A neutral vacant selenium site (site 3 of 3) in a sheet of V2Se3 (supercell size: 30 atoms) was studied in DFT (r2SCAN), where its calculated ε(lowest unoccupied) − ε(highest occupied) equals 0.000 eV. Within DFT (r2SCAN), a neutral hafnium-on-calcium antisite (site 1 of 2) in monoclinic Ca2HfZrSb4 in P2/m (pure-element reservoirs, 32-atom supercell) is found to have an energy of formation of 1.83 eV. triclinic AgAu3C4N4S4 in P1 was studied in hybrid DFT (HSE06), where its formation energy equals 0.24 eV/atom. The (110) surface of Cr3Pd2 in I4/mmm (5.9 Å film) was studied in DFT-LDA (remark: doubtful: the cells may be in different spin or electronic states, so their differences needn't come from the stated change), where its work function equals 5.00 eV. Within hybrid DFT (HSE06), a neutral calcium-on-rubidium antisite in cubic Rb2CaNiF6 in Fm-3m (pure-element reservoirs, 30-atom supercell) (remark: doubtful: it includes the strain energy of another functional's geometry) is found to have an energy of formation of 0.50 eV. Within hybrid DFT (HSE06), a thin (110)-oriented layer of YNiCu (slab thickness of about 9 Å, indexed in the ordered cell, Cu atoms nearest the surface replaced with Au) is found to have a work function of 3.49 eV. Within evGW@r2SCAN, Ta substituting for In in In2Si2O7 in C2/m (1 in 6) is found to have a calculated ε(lowest unoccupied) − ε(highest occupied) of 3.359 eV. The (110) surface of AgAlO2 in I-42d (5.2 Å film) was studied in BLYP, where its ionization potential equals 5.54 eV. Within hybrid DFT (HSE06), trigonal UCu2P2 in P-3m1 is found to have a magnetic moment of 0.40 μB/atom. A silicon-on-gallium substitution (site 1 of 3) in monoclinic In3Ga3Al2Sb8 in Cm (1 of 9 replaced) was studied in hybrid DFT (HSE06) (remark: doubtful: it includes the strain energy of another functional's geometry), where its substitutional energy equals 1.68 eV. the (0001) rhombohedral MgPt3Ga3 surface in R-3 (film thickness 11.5 Å) was studied in hybrid DFT (HSE06), where its calculated E_gap equals 0.00 eV. the (11-20) rhombohedral Hf6InN surface in R-3 (film thickness 12.6 Å) was studied in hybrid DFT (HSE06), where its calculated E_gap equals 0.00 eV.